DFT results

compound  symmetry  functional  result
Dy3Li4S8Sc  No. 166  r2SCAN meta-GGA  electron effective mass for density of states calculations 0.63 m₀; effective density of states in the conduction band at room temperature 1.3e+19 per cm³; energy offset of the second conduction band from the first 0.06 eV; effective mass of holes 0.95 m₀; hole DOS effective mass 2.8 m₀; valence-band effective DOS at room temperature 1.2e+20 per cm³
C7H5Cl2NO2  No. 19  r2SCAN+rVV10  electron effective mass for density of states calculations 12 m₀; effective density of states in the conduction band at room temperature 9.9e+20 per cm³; energy offset of the second conduction band from the first 0.00 eV; effective mass of holes 14 m₀; hole DOS effective mass 16 m₀; valence-band effective DOS at room temperature 1.7e+21 per cm³
CeAc2N3  Cmc21  r2SCAN meta-GGA  electron effective mass for density of states calculations 1.4 m₀; effective density of states in the conduction band at room temperature 4.3e+19 per cm³; ΔE to next CB (same spin) 0.13 eV; effective mass of holes 6.6 m₀; hole DOS effective mass 8.7 m₀; valence-band effective DOS at room temperature 6.4e+20 per cm³
C15H8F5NO3  No. 4  r2SCAN+rVV10  electron effective mass for density of states calculations 12 m₀; effective density of states in the conduction band at room temperature 1.1e+21 per cm³; energy offset of the second conduction band from the first 0.00 eV; effective mass of holes 13 m₀; hole DOS effective mass 9.9 m₀; valence-band effective DOS at room temperature 7.8e+20 per cm³
BaCaO6SrW  No. 8  r2SCAN meta-GGA  electron effective mass for density of states calculations 1.9 m₀; effective density of states in the conduction band at room temperature 6.4e+19 per cm³; energy offset of the second conduction band from the first 0.69 eV; effective mass of holes 3.8 m₀; hole DOS effective mass 7.1 m₀; valence-band effective DOS at room temperature 4.7e+20 per cm³
B7FMg3O13 boracite  -  r2SCAN meta-GGA  electron effective mass for density of states calculations 0.74 m₀; effective density of states in the conduction band at room temperature 1.6e+19 per cm³; energy offset of the second conduction band from the first 0.88 eV; effective mass of holes 4.8 m₀; hole DOS effective mass 7.6 m₀; valence-band effective DOS at room temperature 5.3e+20 per cm³
winstanleyite (O8Te3Ti)  -  r2SCAN meta-GGA  electron effective mass for density of states calculations 4.6 m₀; effective density of states in the conduction band at room temperature 2.4e+20 per cm³; energy offset of the second conduction band from the first 0.00 eV; effective mass of holes 6.2 m₀; hole DOS effective mass 12 m₀; valence-band effective DOS at room temperature 1e+21 per cm³
AcAsAuH  No. 156  r2SCAN meta-GGA  electron effective mass for density of states calculations 0.36 m₀; effective density of states in the conduction band at room temperature 5.4e+18 per cm³; energy offset of the second conduction band from the first 2.41 eV; effective mass of holes 0.17 m₀; hole DOS effective mass 0.38 m₀; valence-band effective DOS at room temperature 5.8e+18 per cm³
orthorhombic CdF3K  No. 62  r2SCAN meta-GGA  electron effective mass for density of states calculations 0.50 m₀; effective density of states in the conduction band at room temperature 8.8e+18 per cm³; energy offset of the second conduction band from the first 2.03 eV; effective mass of holes 1.3 m₀; hole DOS effective mass 7.4 m₀; valence-band effective DOS at room temperature 5.1e+20 per cm³
Fe6OF11  Amm2  r2SCAN+U  electron effective mass for density of states calculations 13 m₀; effective density of states in the conduction band at room temperature 1.2e+21 per cm³; ΔE to next CB (same spin) 0.00 eV; separation between the spin-up and spin-down conduction band minima 2.19 eV; effective mass of holes 18 m₀; hole DOS effective mass 9.9 m₀
F4Ge  No. 217  r2SCAN+rVV10  electron effective mass for density of states calculations 0.71 m₀; effective density of states in the conduction band at room temperature 1.5e+19 per cm³; effective mass of holes 5.7 m₀; hole DOS effective mass 11 m₀; valence-band effective DOS at room temperature 8.8e+20 per cm³; E(VB) − E(VB−1) 0.00 eV
BaCu2H4  No. 9  r2SCAN meta-GGA  electron effective mass for density of states calculations 1.2 m₀; effective density of states in the conduction band at room temperature 3.3e+19 per cm³; energy offset of the second conduction band from the first 0.12 eV; effective mass of holes 1.1 m₀; hole DOS effective mass 2.0 m₀; valence-band effective DOS at room temperature 7.1e+19 per cm³
GdO12Y7  No. 24  r2SCAN meta-GGA  electron effective mass for density of states calculations 0.42 m₀; effective density of states in the conduction band at room temperature 6.9e+18 per cm³; ΔE to next CB (same spin) 0.34 eV; separation between the spin-up and spin-down conduction band minima 0.05 eV; effective mass of holes 6.4 m₀; hole DOS effective mass 5.0 m₀
Ag2BiLaO2Se2  No. 99  r2SCAN meta-GGA  electron effective mass for density of states calculations 0.24 m₀; effective density of states in the conduction band at room temperature 2.9e+18 per cm³; energy offset of the second conduction band from the first 2.00 eV; effective mass of holes 0.92 m₀; hole DOS effective mass 3.8 m₀; valence-band effective DOS at room temperature 1.8e+20 per cm³
KRbSSiTe2  No. 12  r2SCAN+rVV10  electron effective mass for density of states calculations 0.88 m₀; effective density of states in the conduction band at room temperature 2.1e+19 per cm³; energy offset of the second conduction band from the first 0.63 eV; effective mass of holes 1.5 m₀; hole DOS effective mass 1.7 m₀; valence-band effective DOS at room temperature 5.6e+19 per cm³
C12H7F4I2NO  No. 2  r2SCAN+rVV10  electron effective mass for density of states calculations 3.2 m₀; effective density of states in the conduction band at room temperature 1.5e+20 per cm³; energy offset of the second conduction band from the first 0.15 eV; effective mass of holes 13 m₀; hole DOS effective mass 13 m₀; valence-band effective DOS at room temperature 1.1e+21 per cm³
Ca2FSb  No. 64  r2SCAN+rVV10  electron effective mass for density of states calculations 1.5 m₀; effective density of states in the conduction band at room temperature 4.4e+19 per cm³; energy offset of the second conduction band from the first 0.16 eV; effective mass of holes 0.39 m₀; hole DOS effective mass 0.42 m₀; valence-band effective DOS at room temperature 6.9e+18 per cm³
F4ITl  No. 15  r2SCAN meta-GGA  electron effective mass for density of states calculations 1.5 m₀; effective density of states in the conduction band at room temperature 4.7e+19 per cm³; energy offset of the second conduction band from the first 0.10 eV; effective mass of holes 7.4 m₀; hole DOS effective mass 7.5 m₀; valence-band effective DOS at room temperature 5.1e+20 per cm³
GaO12Tc3  No. 161  r2SCAN meta-GGA  electron effective mass for density of states calculations 14 m₀; effective density of states in the conduction band at room temperature 1.3e+21 per cm³; energy offset of the second conduction band from the first 0.00 eV; effective mass of holes 14 m₀; hole DOS effective mass 17 m₀; valence-band effective DOS at room temperature 1.8e+21 per cm³
Br8K5U  No. 82  r2SCAN+U  electron effective mass for density of states calculations 13 m₀; effective density of states in the conduction band at room temperature 1.2e+21 per cm³; ΔE to next CB (same spin) 0.03 eV; separation between the spin-up and spin-down conduction band minima 0.77 eV; effective mass of holes 27 m₀; hole DOS effective mass 8.2 m₀
AlFeHfIr  No. 216  r2SCAN meta-GGA  electron effective mass for density of states calculations 4.2 m₀; effective density of states in the conduction band at room temperature 2.1e+20 per cm³; energy offset of the second conduction band from the first 0.00 eV; effective mass of holes 0.34 m₀; hole DOS effective mass 0.82 m₀; valence-band effective DOS at room temperature 1.9e+19 per cm³
panichiite (Cl6H8N2Sn)  -  r2SCAN+rVV10  electron effective mass for density of states calculations 0.44 m₀; effective density of states in the conduction band at room temperature 7.3e+18 per cm³; energy offset of the second conduction band from the first 3.14 eV; effective mass of holes 1.9 m₀; hole DOS effective mass 7.8 m₀; valence-band effective DOS at room temperature 5.4e+20 per cm³
N5PuTh2  No. 15  r2SCAN meta-GGA  electron effective mass for density of states calculations 4.7 m₀; effective density of states in the conduction band at room temperature 2.6e+20 per cm³; ΔE to next CB (same spin) 0.00 eV; effective mass of holes 1.5 m₀; hole DOS effective mass 1.7 m₀; valence-band effective DOS at room temperature 5.4e+19 per cm³
Cs2PbZn  No. 63  r2SCAN meta-GGA  electron effective mass for density of states calculations 0.19 m₀; effective density of states in the conduction band at room temperature 2.1e+18 per cm³; energy offset of the second conduction band from the first 0.10 eV; effective mass of holes 1.4 m₀; hole DOS effective mass 1.6 m₀; valence-band effective DOS at room temperature 5.3e+19 per cm³
Fe2O5Rb4  No. 15  r2SCAN+U  electron effective mass for density of states calculations 0.76 m₀; effective density of states in the conduction band at room temperature 1.7e+19 per cm³; ΔE to next CB (same spin) 0.25 eV; effective mass of holes 18 m₀; hole DOS effective mass 13 m₀; valence-band effective DOS at room temperature 1.2e+21 per cm³
F4GeTl2  No. 42  r2SCAN meta-GGA  electron effective mass for density of states calculations 1.0 m₀; effective density of states in the conduction band at room temperature 2.5e+19 per cm³; energy offset of the second conduction band from the first 0.38 eV; effective mass of holes 2.7 m₀; hole DOS effective mass 5.7 m₀; valence-band effective DOS at room temperature 3.4e+20 per cm³
MnO6SbZn2  No. 11  r2SCAN+U  electron effective mass for density of states calculations 3.2 m₀; effective density of states in the conduction band at room temperature 1.4e+20 per cm³; ΔE to next CB (same spin) 1.32 eV; effective mass of holes 4.6 m₀; hole DOS effective mass 5.1 m₀; valence-band effective DOS at room temperature 2.9e+20 per cm³
Al3Br12Nd  No. 152  r2SCAN+rVV10  electron effective mass for density of states calculations 17 m₀; effective density of states in the conduction band at room temperature 1.7e+21 per cm³; energy offset of the second conduction band from the first 0.00 eV; hole DOS effective mass 14 m₀; valence-band effective DOS at room temperature 1.3e+21 per cm³; E(VB) − E(VB−1) 0.00 eV
AgEuF6Rb2  No. 2  r2SCAN meta-GGA  electron effective mass for density of states calculations 7.8 m₀; effective density of states in the conduction band at room temperature 5.5e+20 per cm³; ΔE to next CB (same spin) 3.10 eV; separation between the spin-up and spin-down conduction band minima 3.22 eV; effective mass of holes 2.5 m₀; hole DOS effective mass 4.3 m₀
Mo4(P4O13)(PO4)(P2O7)  P-1  r2SCAN+U  electron effective mass for density of states calculations 16 m₀; effective density of states in the conduction band at room temperature 1.7e+21 per cm³; ΔE to next CB (same spin) 0.00 eV; hole DOS effective mass 14 m₀; valence-band effective DOS at room temperature 1.3e+21 per cm³; splitting between the top valence band and the next same-spin band 0.00 eV
Cl8MgSn2Sr  No. 10  r2SCAN+rVV10  electron effective mass for density of states calculations 1.8 m₀; effective density of states in the conduction band at room temperature 5.9e+19 per cm³; energy offset of the second conduction band from the first 0.33 eV; effective mass of holes 1.2 m₀; hole DOS effective mass 1.7 m₀; valence-band effective DOS at room temperature 5.6e+19 per cm³
CeCmZr2O7  Imma  r2SCAN+U  electron effective mass for density of states calculations 0.74 m₀; effective density of states in the conduction band at room temperature 1.6e+19 per cm³; ΔE to next CB (same spin) 0.51 eV; hole DOS effective mass 20 m₀; valence-band effective DOS at room temperature 2.3e+21 per cm³; splitting between the top valence band and the next same-spin band 1.83 eV